First-principles data

compound	symmetry	case	theory	remark	result	experimental value
Na2TlInI4	Imma	-	PET-MAD-S 1.6 (machine-learned potential)	-	formation enthalpy -1.16 eV atom⁻¹	-
orthorhombic BaSiO3	-	-2.4% biaxial strain in the (100) plane	rigid-ion Morse (force field)	-	strain energy Es 5.072 meV/atom; avg. in-plane stress (+ = tension) -2.139 GPa	-
VPt3	Pm-3m	-	WC	-	near-Fermi-level density of states (DOS, window half-width ≈ 0.2 eV) 1.069 states/eV per atom; spin polarisation near the Fermi level 74.01 %; largest atomic spin magnetic moment 1.351 μB	VPt3 (phase not stated): ordered moment = 1 μB (for V, 1.7 K, atomically ordered)
Cs2SiH6	Fm-3m	+1% uniaxial strain along [001]	GAM	-	atomic volume 18.4 Å3/atom	-
BeK4AsP	R3m	-	PET-OMAD-S (machine-learned potential)	without LO-TO splitting	highest optical phonon frequency at Γ 824 cm^-1	-
InScSe3	P21/m	-	PBEsol	-	atomic volume 24.4 Å3/atom	-
Pt4ScMgSi2	Amm2	-	optB88-vdW	-	near-Fermi-level density of states (DOS, window half-width ≈ 0.2 eV) 0.308 states/eV per atom	-
PtFe2B2	P4/mbm	on the lattice of Fe2NiB2	HISS	-	near-Fermi-level density of states (DOS, window half-width ≈ 0.2 eV) 0.227 states/eV per atom; spin polarisation near the Fermi level -11.85 %; largest atomic spin magnetic moment 2.644 μB	-
Y4SeO2	R-3m	-	LDA	doubtful: it includes the strain energy of another functional's geometry	formation enthalpy -2.32 eV atom⁻¹	-
PbTl2HgBr4	C2/m	-1.5% biaxial strain in the (100) plane, other dimensions held	WC	-	calculated smallest valence-to-conduction band gap at the same k-point 2.006 eV	-
Rh6Hf2C	Fm-3m	-	PET-OMat-S (machine-learned potential)	-	VRH shear modulus G 105.0 GPa; Young's modulus (Voigt–Reuss–Hill average) 272.9 GPa; C11 337.2 GPa; C12 170.5 GPa; C44 122.6 GPa; Poisson's ratio νH in the Hill approximation 0.299	-
Au2Cs4SbP	Amm2	-	HSE06	-	formation enthalpy -0.52 eV atom⁻¹	-